## magnesium oxide (Fm-3m), complex formed by Na replacing Mg and interstitial H (Na_Mg–H_i), charge -1, spin 1/2, about C3v symmetry, nucleus: Mg with 6 O at 2.05 to 2.11 Å, 3.55 Å from the atom with the most spin, mean of 3 alike
r2SCAN on HSE06 geometries results
remark: this charge is never the stable one
magnesium-25 quadrupole coupling constant eQV_zz/h: -2.76 MHz
net unpaired spin inside the atomic Voronoi polyhedron: 0.002 electrons